First-principles data

| Formula | System | Functional | Remark | Passivation reaction energy (negative if exothermic) exchanging atoms with orthorhombic S8 and N2 molecules (Fermi level at mid-gap of Si0.75Ge0.25) [eV] |
|---|---|---|---|---|
| N dangling bond (backed by two Si) with S in place of the N near the interface of nitrided SiO2 on Si0.75Ge0.25(110) strained to Si | 0.2 angstroms inside the Si₀.₇₅Ge₀.₂₅ from interface 2 | r2SCAN | one site in one model; the defect moves or rebonds away from this site; not checked against measurements | 0.24 |